hawleyite (cadmium sulphide), (110) surface plane, thickness t = 6.2 Å by HSE06@PBE → electron affinity (EA) 3.85 eV [lab value: CdS (P63mc): electron affinity = 4.5 eV (approximate value)]
LaYO3 in P3m1, (11-20) surface, 7.6 Å film by PBE → electron affinity (EA) 1.36 eV
titanium orthosilicate in Cmmm, (100) surface plane, thickness t = 9.5 Å by revTPSS → electron affinity (EA) 6.75 eV
hexagonal gallium(II) sulfide, ultrathin sheet, 3 ML by HSE06@PBE → electron affinity (EA) 3.70 eV
HgSe, (110) film, about 9 Å thick by LDA+SOC → electron affinity (EA) 4.98 eV
BiSbSeTe2 in R3m, ultrathin sheet, 2 ML by revPBE+D3(BJ) (remark: doubtful) → electron affinity (EA) 4.23 eV
zirconium titanate, film with its surfaces parallel to the (100) planes, thickness ≈ 8 Å by PBEsol → electron affinity (EA) 3.94 eV
SnCd2F6 in I4/mmm, (100) surface plane, thickness t = 7.9 Å by HSE06@PBE → electron affinity (EA) 3.96 eV
InGa2As2Sb in P3m1, (11-20) surface plane, thickness t = 8.5 Å by PBEsol (remark: doubtful: the k-points may have missed a band edge, or a crossing of bands) → electron affinity (EA) 3.77 eV
CdZnO2 in R3m, (11-20) surface plane, thickness t = 6.9 Å by PW91 → electron affinity (EA) 4.88 eV
InAlPAs in R3m, (11-20) surface, 6.1 Å film by LDA → electron affinity (EA) 5.06 eV
rock-salt rubidium bromide in Fm-3m, (110) surface plane, thickness t = 14.9 Å by PBE → electron affinity (EA) 1.76 eV
CrPS4, sheet by PBEsol → electron affinity (EA) 4.99 eV
germania, film with its surfaces parallel to the (001) planes, thickness ≈ 11 Å by PBE0@PBE → electron affinity (EA) 5.30 eV
HfZrSe4 in I-4m2, (100) surface plane, thickness t = 10.5 Å by HSE06 → electron affinity (EA) 5.06 eV
lithium tetraselenophosphate in I-42m, (100) surface plane, thickness t = 14.9 Å by PBE → electron affinity (EA) 4.01 eV